BiAg₄Mg₄Sb₃ in I4mm, tetragonal / OFR2 (remark: doubtful: it includes the strain energy of another functional's geometry) / energy of mixing from MgAgBi and MgAgSb in the P4/nmm structure: 4.579 meV/atom